| formula | space group | case | theory | remark | ²⁷Al isotropic hyperfine coupling constant [MHz] | ²⁷Al dipolar hyperfine coupling b (A_∥ = a_iso + 2b) [MHz] |
|---|---|---|---|---|---|---|
| AlN (aluminum nitride) | - | (S_N–Vac_Al) defect complex, charge +1, spin 3/2, about Cs symmetry, nucleus: Al with 4 N at 1.87 to 1.88 Å, 1.88 Å from the atom with the most spin, mean of 2 alike | DFT-HSE06 | the ground state is unsure; the isotropic part lacks core polarization | -9.09 | 0.45 |
| theta-Al2O3 | C2/m | Mg on Al's site next to Mg on Al's site, charge +1, spin 3/2, on the Al site with 4 O at a mean 1.77 Å and the Al site with 6 O at a mean 1.93 Å, about C1 symmetry, nucleus: Al with 6 O at 1.88 to 1.93 Å, 1.88 Å from the atom with the most spin | DFT-HSE06 | the isotropic part lacks core polarization | -6.80 | 0.45 |